DFT results

According to HISS, ScCuAl₂ (space group No. 123) has a single-crystal elastic constant C13 of 61.84 GPa, a single-crystal elastic constant C33 of 150.6 GPa, a single-crystal elastic constant C44 of 88.48 GPa, a Poisson's ratio (Hill) of 0.209, an isotropic aggregate V_P of 6.667 km s⁻¹ and a shear sound speed (polycrystalline) of 4.042 km s⁻¹.
At the DFT (r2SCAN) level, GdNiAs (space group No. 194) shows a single-crystal elastic constant C13 of 74.69 GPa, a single-crystal elastic constant C33 of 132.7 GPa, a single-crystal elastic constant C44 of 56.70 GPa, a largest single-site spin moment (m_max) of 7.124 Bohr magnetons, a Poisson's ratio (Hill) of 0.299 and an isotropic aggregate V_P of 4.606 km s⁻¹.